First-principles data

compound  symmetry  system  method  remark  result
Sc2AlSi2  P4/mbm  (100) surface, 13.1 Å film  TM  doubtful: it includes the strain energy of another functional's geometry  surface energy γ 1.77 J/m²
tetragonal Ca2Pd4InSb3  No. 115  neutral Ca on the Pd site (Ca_Pd) (site 2 of 3), 30-atom cell, from the pure elements  MACE-MPA-0 (machine-learned potential)  -  E_form 0.57 eV